| formula | system | functional | remark | result |
|---|---|---|---|---|
| B in place of Si at the interface of CoSi2(110) on Si(110) | 1.59×10¹⁴ per cm² | DFT-HSE06 | another sort of site lies lower; the contact is strongly strained; an idealized interface; the same calculation in r2SCAN failed its lab check | substitutional impurity energy in the bulk of the silicon, referenced to the principal interfacial site 0.74 eV; energy difference ΔE (substitutional site in the 3rd Si atomic plane minus main interfacial site) 0.25 eV; E(Si site, 2nd atomic layer of Si) − E(main interface site) 0.00 eV; energy difference ΔE for Si-site substitution in the first Si atomic layer, measured from the main interface site 0.11 eV; dopant energy on the Si sublattice deep inside CoSi₂, relative to the primary interface site 1.43 eV |
| interfacial Mg occupying the Ga site at the Pt(001)/GaAs(001) contact | impurity sheet density 1.56×10¹⁴ cm⁻² | DFT-r2SCAN | an idealized interface; this method failed its lab check on Si and Ge | dopant energy on the Ga sublattice deep inside GaAs, relative to the primary interface site 0.57 eV; relative energy ΔE (substituting for Ga in GaAs atomic layer 7, main interface site = 0) 0.44 eV; ΔE vs. main interface site (Ga site, 3rd atomic layer of GaAs) 0.00 eV; relative energy when substituting for Ga in the first GaAs atomic layer (main interface site = 0) 0.24 eV |
| Ti in place of Pt at the interface of PtSi(001) on Si(001) | 0.84×10¹⁴ per cm² | DFT-r2SCAN | an idealized interface; this method failed its lab check | relative energy of an interstitial in bulk silicon (main interface site as zero) 3.26 eV; ΔE vs. main interface site (Pt site, 3rd atomic layer of PtSi) 0.58 eV; energy difference ΔE when replacing Pt in the fourth PtSi atomic layer, measured from the main interface site 0.00 eV; dopant energy on the Pt sublattice deep inside PtSi, relative to the primary interface site 0.90 eV |
| Te in place of Ge or Si at the interface of Si on Si0.75Ge0.25(001) | 1.66×10¹⁴ per cm² | DFT-r2SCAN | the alloy is an ordered stand-in | dopant energy on the Si sublattice deep inside Si₀.₇₅Ge₀.₂₅, relative to the primary interface site 0.08 eV; dopant energy on the Ge sublattice deep inside Si₀.₇₅Ge₀.₂₅, relative to the primary interface site 0.17 eV; energy change on moving the dopant from the main interface site to the Si site in the sixth atomic layer on the Si₀.₇₅Ge₀.₂₅ side 0.05 eV; ΔE vs. main interface site (Si site, 3rd atomic layer of Si₀.₇₅Ge₀.₂₅) 0.04 eV; E_rel (Ge site, Si₀.₇₅Ge₀.₂₅ atomic layer 2, main interface site = 0) 0.02 eV; E_rel (Si site, Si₀.₇₅Ge₀.₂₅ atomic layer 2, main interface site = 0) 0.01 eV |
| interfacial Be occupying the Ga site at the Pt(001)/GaAs(001) contact | impurity sheet density 1.56×10¹⁴ cm⁻² | DFT-r2SCAN | a nearly equal site gives another shift; a lone dopant may differ; an idealized interface; this method failed its lab check on Si and Ge | dopant energy on the Ga sublattice deep inside GaAs, relative to the primary interface site 0.45 eV; relative energy ΔE (substituting for Ga in GaAs atomic layer 7, main interface site = 0) 0.32 eV; ΔE vs. main interface site (Ga site, 3rd atomic layer of GaAs) 0.04 eV; relative energy when substituting for Ga in the first GaAs atomic layer (main interface site = 0) 0.00 eV |
| Zn-on-Al or Zn-on-Ga substitutional defect at the interface of Al₀.₂₅Ga₀.₇₅N on (0001) GaN | impurity sheet density 2.85×10¹⁴ cm⁻² | DFT-r2SCAN | - | dopant energy on the Al sublattice deep inside Al₀.₂₅Ga₀.₇₅N, relative to the primary interface site 0.07 eV |
| Se in place of Si at the interface of Al(001) on Si(001) | 1.69×10¹⁴ per cm² | DFT-HSE06 | the contact is strongly strained; an idealized interface; the same calculation in r2SCAN failed its lab check | substitutional impurity energy in the bulk of the silicon, referenced to the principal interfacial site 2.60 eV; energy difference ΔE (substitutional site in the 3rd Si atomic plane minus main interfacial site) 1.71 eV; energy difference ΔE for Si-site substitution in the first Si atomic layer, measured from the main interface site 0.00 eV |
| Sn_Si at the WSi₂(110)/Si(001) interface | impurity sheet density 1.12×10¹⁴ cm⁻² | DFT-r2SCAN | an idealized interface; this method failed its lab check | dopant energy on the Si sublattice deep inside WSi₂, relative to the primary interface site 2.21 eV |
| Si(111)/CoSi₂(111) heterointerface of type B with Ga atoms occupying Si sites | impurity sheet density 1.95×10¹⁴ cm⁻² | DFT-r2SCAN | the contact is strongly strained; an idealized interface; this method failed its lab check | ΔE vs. main interface site (Si site, 3rd atomic layer of CoSi₂) 0.41 eV; dopant energy on the Co sublattice deep inside CoSi₂, relative to the primary interface site 0.74 eV; dopant energy on the Si sublattice deep inside CoSi₂, relative to the primary interface site 0.60 eV |
| Ge/Si₀.₂₅Ge₀.₇₅(001) heterojunction with an interfacial Ge or Si atom replaced by S | impurity sheet density 1.59×10¹⁴ cm⁻² | DFT-r2SCAN | the alloy is an ordered stand-in | energy of an interstitial in bulk Si₀.₂₅Ge₀.₇₅ relative to the main interface site -0.06 eV; dopant energy on the Ge sublattice deep inside Si₀.₂₅Ge₀.₇₅, relative to the primary interface site 0.01 eV; energy change on moving the dopant from the main interface site to the Ge site in the sixth atomic layer on the Si₀.₂₅Ge₀.₇₅ side 0.01 eV; energy change on moving from the main interface site to an interstitial site in the interface -0.05 eV; ΔE vs. main interface site (Ge site, 3rd atomic layer of Si₀.₂₅Ge₀.₇₅) 0.02 eV; E_rel (Si site, Si₀.₂₅Ge₀.₇₅ atomic layer 2, main interface site = 0) 0.11 eV |
| C_Si at the Er₃Si₅(0001)/Si(111) interface | impurity sheet density 1.3×10¹⁴ cm⁻² | DFT-HSE06 | another sort of site lies lower; an idealized interface; the same calculation in r2SCAN failed its lab check | substitutional impurity energy in the bulk of the silicon, referenced to the principal interfacial site 0.07 eV; energy difference ΔE (substitutional site in the 3rd Si atomic plane minus main interfacial site) 0.00 eV; energy change on moving from the main interface site to an interstitial site in the interface -0.28 eV; dopant energy on the Si sublattice deep inside Er₃Si₅, relative to the primary interface site 0.79 eV |
| interfacial Si occupying the Ga site at the Pd(001)/GaAs(001) contact | impurity sheet density 1.56×10¹⁴ cm⁻² | DFT-HSE06 | a lone dopant may differ; an idealized interface; the same calculation in r2SCAN failed its lab check on Si and Ge | dopant energy on the Ga sublattice deep inside GaAs, relative to the primary interface site 1.89 eV; ΔE vs. main interface site (Ga site, 3rd atomic layer of GaAs) 0.91 eV; relative energy when substituting for Ga in the first GaAs atomic layer (main interface site = 0) 0.00 eV |
| In in place of Si at the interface of PtSi(110) on Si(111) | 1.3×10¹⁴ per cm² | DFT-HSE06 | an idealized interface; the same calculation in r2SCAN failed its lab check | substitutional impurity energy in the bulk of the silicon, referenced to the principal interfacial site 2.20 eV; energy difference ΔE (substitutional site in the 3rd Si atomic plane minus main interfacial site) 1.79 eV; relative energy when substituting for Si in the first PtSi atomic layer (main interface site = 0) 0.00 eV; dopant energy on the Si sublattice deep inside PtSi, relative to the primary interface site 0.92 eV |
| Se in place of Ge or Si at the interface of CoSi2(001) on Si0.5Ge0.5(001) | 1.62×10¹⁴ per cm² | DFT-HSE06 | the contact is strongly strained; a lone dopant may differ; an idealized interface; the same calculation in r2SCAN failed its lab check | dopant energy on the Ge sublattice deep inside Si₀.₅Ge₀.₅, relative to the primary interface site 1.49 eV; ΔE vs. main interface site (Si site, 3rd atomic layer of Si₀.₅Ge₀.₅) 1.09 eV; relative energy when substituting for Si in the first CoSi₂ atomic layer (main interface site = 0) 0.00 eV; dopant energy on the Si sublattice deep inside CoSi₂, relative to the primary interface site 0.82 eV |
| Bi in place of Si at the interface of CoSi2(001) on Si(001), with half a plane of Co | 1.69×10¹⁴ per cm² | DFT-HSE06 | the contact is strongly strained; an idealized interface; the same calculation in r2SCAN failed its lab check | substitutional impurity energy in the bulk of the silicon, referenced to the principal interfacial site 1.20 eV; energy difference ΔE (substitutional site in the 3rd Si atomic plane minus main interfacial site) 0.66 eV; E_rel (Si site, CoSi₂ atomic layer 2, main interface site = 0) 0.00 eV; dopant energy on the Si sublattice deep inside CoSi₂, relative to the primary interface site 2.29 eV |
| bismuth occupying Ge or Si lattice sites at the interface of Si₀.₅Ge₀.₅ on (110)-oriented silicon | impurity sheet density 1.19×10¹⁴ cm⁻² | DFT-r2SCAN | the alloy is an ordered stand-in | E_rel (Ge site, Si₀.₅Ge₀.₅ atomic layer 2, main interface site = 0) 0.01 eV; dopant energy on the Si sublattice deep inside Si₀.₅Ge₀.₅, relative to the primary interface site 0.05 eV; dopant energy on the Ge sublattice deep inside Si₀.₅Ge₀.₅, relative to the primary interface site 0.02 eV |
| B substituting for Si at the β-Si₃N₄/Si(111) interface | impurity sheet density 1.95×10¹⁴ cm⁻² | DFT-HSE06 | another sort of site lies lower; a nearly equal site gives another shift; an idealized interface; this method failed its lab check | substitutional impurity energy in the bulk of the silicon, referenced to the principal interfacial site 0.14 eV; energy difference ΔE (substitutional site in the 3rd Si atomic plane minus main interfacial site) 0.00 eV; E(Si site, 2nd atomic layer of Si) − E(main interface site) 0.01 eV; substitutional impurity energy on the Si site in bulk β-Si₃N₄, relative to the main interface site 1.97 eV |
| Ge/Si₀.₂₅Ge₀.₇₅(001) heterojunction with an interfacial Ge or Si atom replaced by C | impurity sheet density 1.59×10¹⁴ cm⁻² | DFT-HSE06 | the alloy is an ordered stand-in | dopant energy on the Ge sublattice deep inside Si₀.₂₅Ge₀.₇₅, relative to the primary interface site 0.02 eV; E_rel (Si site, Si₀.₂₅Ge₀.₇₅ atomic layer 2, main interface site = 0) 0.01 eV; relative energy when substituting for Ge in the first Si₀.₂₅Ge₀.₇₅ atomic layer (main interface site = 0) 0.00 eV; substitutional impurity energy in the bulk of the germanium, referenced to the principal interfacial site 0.13 eV |
| Si in place of Ge at the interface of Y3Ge5(0001) on Ge(111) | 1.2×10¹⁴ per cm² | DFT-r2SCAN | an idealized interface; this method failed its lab check | substitutional impurity energy in the bulk of the germanium, referenced to the principal interfacial site 0.01 eV; energy at the substitutional site in the sixth Ge atomic layer relative to the main interface site 0.01 eV; energy difference ΔE (substitutional site in the 3rd Ge atomic plane minus main interfacial site) 0.00 eV; E(Ge site, 2nd atomic layer of Ge) − E(main interface site) 0.01 eV; energy difference ΔE for Ge-site substitution in the first Ge atomic layer, measured from the main interface site 0.16 eV; E_rel (Ge site, Y₃Ge₅ atomic layer 2, main interface site = 0) 0.18 eV |
| N_Si at the NiSi(212)/Si(001) interface | impurity sheet density 1.69×10¹⁴ cm⁻² | DFT-HSE06 | another sort of site lies lower; the contact is strongly strained; an idealized interface; the same calculation in r2SCAN failed its lab check | energy difference ΔE (substitutional site in the 3rd Si atomic plane minus main interfacial site) 0.06 eV; E(Si site, 2nd atomic layer of Si) − E(main interface site) 0.00 eV; energy change on moving from the main interface site to an interstitial site in the interface -1.01 eV; dopant energy on the Si sublattice deep inside NiSi, relative to the primary interface site 3.10 eV |
| Ge/Si(111) heterojunction with F incorporated interstitially at the interface | impurity sheet density 1.95×10¹⁴ cm⁻² | DFT-r2SCAN | another sort of site lies lower | relative energy of an interstitial in bulk silicon (main interface site as zero) 0.00 eV; energy change on moving from the main interface site to an interstitial site in the interface 0.00 eV; energy difference ΔE for Ge-site substitution in the first Ge atomic layer, measured from the main interface site -0.19 eV; relative energy of an interstitial in bulk germanium (main interface site as zero) 0.03 eV |
| C_Si at the Y₃Si₅(0001)/Si(111) interface | impurity sheet density 1.3×10¹⁴ cm⁻² | DFT-r2SCAN | another sort of site lies lower; an idealized interface; this method failed its lab check | substitutional impurity energy in the bulk of the silicon, referenced to the principal interfacial site 0.06 eV; energy at the substitutional site in the sixth Si atomic layer relative to the main interface site 0.05 eV; energy difference ΔE (substitutional site in the 3rd Si atomic plane minus main interfacial site) 0.00 eV; E(Si site, 2nd atomic layer of Si) − E(main interface site) 0.56 eV; energy difference ΔE for Si-site substitution in the first Si atomic layer, measured from the main interface site 0.54 eV; energy change on moving from the main interface site to an interstitial site in the interface -0.05 eV |
| Pd in place of Mo at the interface of MoSi2(110) on Si(001) | 1.12×10¹⁴ per cm² | DFT-r2SCAN | another sort of site lies lower; a nearly equal site gives another shift; an idealized interface; this method failed its lab check | relative energy of an interstitial in bulk silicon (main interface site as zero) 1.15 eV; relative energy when substituting for Si in the first MoSi₂ atomic layer (main interface site = 0) -0.68 eV; energy change on moving from the main interface site to an interstitial site in the interface -0.80 eV; E_rel (Mo site, MoSi₂ atomic layer 2, main interface site = 0) 0.00 eV; dopant energy on the Mo sublattice deep inside MoSi₂, relative to the primary interface site 1.40 eV |
| As_Ge at the NiGe(010)/Ge(001) interface | impurity sheet density 1.55×10¹⁴ cm⁻² | DFT-HSE06 | an idealized interface; the same calculation in r2SCAN failed its lab check | substitutional impurity energy in the bulk of the germanium, referenced to the principal interfacial site 0.88 eV; energy difference ΔE (substitutional site in the 3rd Ge atomic plane minus main interfacial site) 0.24 eV; relative energy when substituting for Ge in the first NiGe atomic layer (main interface site = 0) 0.00 eV; E_rel (Ge site, NiGe atomic layer 2, main interface site = 0) 0.10 eV; dopant energy on the Ge sublattice deep inside NiGe, relative to the primary interface site 0.28 eV |
| La in place of Ge or Si at the interface of SiO2 on Si0.5Ge0.5(001) | 1.62×10¹⁴ per cm² | DFT-r2SCAN | energies inside the insulator are largely the cost of charging the slab; a lone dopant may differ; an idealized interface; this method failed its lab check | dopant energy on the Si sublattice deep inside SiO₂, relative to the primary interface site 3.25 eV |
| interfacial Mg occupying the Ga site at the Ag(110)/GaAs(110) contact | impurity sheet density 2.2×10¹⁴ cm⁻² | DFT-HSE06 | an idealized interface; the same calculation in r2SCAN failed its lab check on Si and Ge | dopant energy on the Ga sublattice deep inside GaAs, relative to the primary interface site 0.91 eV; E_rel (Ga site, GaAs atomic layer 2, main interface site = 0) 0.19 eV; relative energy when substituting for Ga in the first GaAs atomic layer (main interface site = 0) 0.00 eV |
| Al substituting for Si at the NiSi(001)/Si(001) interface | impurity sheet density 1.12×10¹⁴ cm⁻² | DFT-HSE06 | the contact is strongly strained; this method puts another site lower; an idealized interface; the same calculation in r2SCAN failed its lab check | substitutional impurity energy in the bulk of the silicon, referenced to the principal interfacial site 1.69 eV; energy difference ΔE (substitutional site in the 3rd Si atomic plane minus main interfacial site) 1.04 eV; E_rel (Si site, NiSi atomic layer 2, main interface site = 0) -0.13 eV; dopant energy on the Si sublattice deep inside NiSi, relative to the primary interface site 0.13 eV |
| H as an interstitial at the interface of Ag(110) on GaAs(110) | 2.2×10¹⁴ per cm² | DFT-r2SCAN | another sort of site lies lower; an idealized interface; this method failed its lab check on Si and Ge | energy of an interstitial in bulk GaAs relative to the main interface site 1.59 eV; energy change on moving from the main interface site to an interstitial site in the interface 0.00 eV; ΔE(X_Ag, interface) vs. main interface site -0.11 eV; relative energy of an interstitial in bulk silver (main interface site as zero) 0.50 eV |
| Sb_Si at the NiSi(212)/Si(001) interface | impurity sheet density 1.69×10¹⁴ cm⁻² | DFT-r2SCAN | the contact is strongly strained; a lone dopant may differ; an idealized interface; this method failed its lab check | substitutional impurity energy in the bulk of the silicon, referenced to the principal interfacial site 0.94 eV; energy at the substitutional site in the seventh Si atomic layer relative to the main interface site 0.81 eV; energy difference ΔE (substitutional site in the 3rd Si atomic plane minus main interfacial site) 0.25 eV; E(Si site, 2nd atomic layer of Si) − E(main interface site) 0.11 eV; energy difference ΔE for Si-site substitution in the first Si atomic layer, measured from the main interface site 0.00 eV; dopant energy on the Si sublattice deep inside NiSi, relative to the primary interface site 1.24 eV |
| Be-for-In substitution at the TiN/InP interface, TiN(001) ∥ InP(001) | impurity sheet density 1.43×10¹⁴ cm⁻² | DFT-HSE06 | an idealized interface; the same calculation in r2SCAN failed its lab check on Si and Ge | dopant energy on the In sublattice deep inside InP, relative to the primary interface site 0.82 eV; energy difference ΔE when replacing In in the fourth InP atomic layer, measured from the main interface site 0.00 eV |
| S on the shared Ge/Si sublattice at the interface of NiSi₀.₅Ge₀.₅(101̄) with Si₀.₅Ge₀.₅(111) | impurity sheet density 1.88×10¹⁴ cm⁻² | DFT-HSE06 | another sort of site lies lower; an idealized interface; the same calculation in r2SCAN failed its lab check | dopant energy on the Ge sublattice deep inside Si₀.₅Ge₀.₅, relative to the primary interface site 3.08 eV; ΔE vs. main interface site (Ge site, 3rd atomic layer of Si₀.₅Ge₀.₅) 2.28 eV; relative energy when substituting for Ge in the first NiSi₀.₅Ge₀.₅ atomic layer (main interface site = 0) 0.00 eV; dopant energy on the Ge sublattice deep inside NiSi₀.₅Ge₀.₅, relative to the primary interface site 1.93 eV |
| Se in place of Ge at the interface of TiGe2(010) on Ge(001) | 1.24×10¹⁴ per cm² | DFT-r2SCAN | the contact is strongly strained; an idealized interface; this method failed its lab check | substitutional impurity energy in the bulk of the germanium, referenced to the principal interfacial site 2.68 eV; energy at the substitutional site in the seventh Ge atomic layer relative to the main interface site 2.52 eV; energy difference ΔE (substitutional site in the 3rd Ge atomic plane minus main interfacial site) 1.65 eV; energy difference ΔE for Ge-site substitution in the first Ge atomic layer, measured from the main interface site 0.47 eV; relative energy when substituting for Ge in the first TiGe₂ atomic layer (main interface site = 0) 0.00 eV; E_rel (Ge site, TiGe₂ atomic layer 2, main interface site = 0) 0.16 eV |